- Al$_5$Co$_2$(0001) surface in P6$_3$/mmc: RPBE H adsorption energy (RPBE) -0.505 eV, ΔE$_{ads}$(CO) at the RPBE level -0.84 eV, RPBE adsorption energy of H relative to that of CO 0.33 eV
- Pt$_2$LaB(0001) surface in P6$_2$22: r2SCAN specific surface energy 1.33 J m-2
- Al$_3$Y$_6$O in Cmc2$_1$: r2SCAN (remark: the magnetic order is undecided) magnetic moment per atom 0.07 Bohr magnetons per atom
- Nb$_{15}$SrC$_8$ in Cm: r2SCAN crystallographic density D$_x$ 7.50 g/cc, decomposition energy (negative if stable) 191 meV atom⁻¹, cohesive energy 7.02 eV per atom, N(E$_F$) 0.49 per eV per atom
- ErCu8Al4 in I4/mmm: r2SCAN bulk elastic modulus 132 GPa
- Nb$_8$NaO$_{14}$ in Pbam: r2SCAN average volume per atom 12.2 A^3/atom
- SnPdHo in P$\bar{6}$2m: r2SCAN heat of formation -0.99 eV per atom
- InAu$_2$Ca(331) surface in Fm$\bar{3}$m: r²SCAN+rVV10 specific surface energy 0.95 J m-2
- Ca$_2$K$_2$Si$_2$O$_7$ in P$\bar{3}$1m: r²SCAN+rVV10 computed VBM–CBM gap 5.62 eV
- Li2PbGeS4 in I-42m: optB86b-vdW heat of formation -0.88 eV per atom
- ErNiAl2 in Cmcm: r2SCAN average volume per atom 17.2 A^3/atom
- Ti$_4$AlN$_3$(10$\bar{1}$0) surface in P6$_3$/mmc: r2SCAN ΔE_H* (r2SCAN) -0.82 eV, r²SCAN adsorption energy of OH -1.98 eV, r²SCAN adsorption energy difference ΔE_H − ΔE_OH 1.16 eV
- TaTiFeO$_6$ in P4$_2$nm: HSE06 computed smallest direct band-gap energy E$_g$,dir 3.50 eV, crystallographic density D$_x$ 6.50 g/cc, decomposition energy (negative if stable) 30 meV atom⁻¹
- Nb$_7$RuLi$_{24}$O$_{32}$ in R3m: PBE0 crystallographic density D$_x$ 4.04 g/cc, decomposition energy (negative if stable) 2 meV atom⁻¹
- TaGaSr$_2$O$_6$ in P4/mbm: HSE06 magnetic moment per atom 0.00 Bohr magnetons per atom
- Cu$_2$Pd$_3$La$_3$ in P$\bar{6}$2m, point defect Vac$_{Pd}^{0}$: r2SCAN vacancy-induced change in total magnetic moment 0.00 μB